Computed values

dehydrated surface of amorphous SiO2 bearing strained, exposed Si centers and 1.4 free OH groups per square nanometer, reaction SiHCl3 → SiCl3* + H*, 1.45 nm² cell / r2SCAN+rVV10 (remark: not checked against measurements; one patch of a glass that a learned potential made; the slab has a lower form) / ΔE_rxn (separated reactants → adsorbed products): -1.65 eV
bare TiN(100) slab, reaction Ru(chd)(CO)3 → C9H7O3Ru* + H* (by C-H scission, on the surface's metal atoms; Ru(chd)(CO)3 = tricarbonyl(1,3-cyclohexadiene)ruthenium), 1.16 nm² cell / r2SCAN+rVV10 (remark: not checked against measurements) / reaction energy from the separated reactants to the adsorbed products, with the surface annealed: -1.18 eV
CH2CHC(O)CHCC(ads) → CHCHC(O)CHCC(ads) + H(ads) on the Rh(211) surface / optB88-vdW//rev-vdW-DF2 (remark: not checked against measurements) / ΔE of reaction with adsorbates at infinite separation: 0.13 eV
the reaction CH3CCH* → CH3CC* + H* on Ni(111) / optB88-vdW//rev-vdW-DF2 (remark: not checked against measurements) / ΔE of reaction with adsorbates at infinite separation: 0.28 eV